{"formula": "bare Pnma-NiSi(010) (b < a, c)", "case": "reaction Ru(dmbd)(CO)3 → C9H9O3Ru* + H* (by C-H scission; Ru(dmbd)(CO)3 = tricarbonyl(2,3-dimethylbutadiene)ruthenium), 1.13 nm² periodic slab model", "xc": "r²SCAN+rVV10", "remark": "this method missed its lab check on barriers; a lower path may exist; a lower, reacted state exists; includes a rearrangement of the surface; the slab has a lower form", "activation barrier from the adsorbed state [eV]": 1.36}